When intermetallic PdNi₂Al₃ (space group P4/mmm, no. 123) is calculated with DFT (PBEsol), the V/N is 12.5 Å³/atom.
When ordered Ta₀.₇₅Nb₀.₂₅W (space group I4mm, no. 107) is calculated with DFT (PBEsol), the V/N is 16.5 Å³/atom.
When ordered LaAl₂Sn₁.₅Si₀.₅ (space group Amm2, no. 38) is calculated with DFT (PBEsol), the V/N is 23.1 Å³/atom.
We ran r2SCAN meta-GGA on intermetallic Cu₃IrIn₈ (space group Pm-3m, no. 221) and found that its V/N is 21.0 Å³/atom.
We ran DFT (PBEsol) on calcium magnesium sulfide (CaMgS₂) (space group Pmmn, no. 59) and found that its V/N is 21.0 Å³/atom.
When intermetallic DyAgPb (space group P6₃mc, no. 186) is calculated with r2SCAN meta-GGA, the V/N is 25.2 Å³/atom.
We ran rVV10 on In₃BiSSeTe₄ (space group Cm, no. 8) and found that its V/N is 30.5 Å³/atom.
We ran HSE06 hybrid DFT on cesium zinc arsenide (CsZnAs) (space group P4/nmm, no. 129) and found that its V/N is 29.8 Å³/atom.